DFT results

HSE06@PBE gives a freestanding sheet of monoclinic Hf₂ZrSe₆ (hafnium zirconium selenide) [No. 12] (1 layer) a CBM depth below vacuum of 4.61 eV.